Simulation summary

compound  space group  theory  WF [eV]
(110)-oriented VMo3 surface  Fm-3m  DFT-r2SCAN  4.6
(211)-oriented Y2Au2In surface  P4/mbm  DFT-r2SCAN  3.5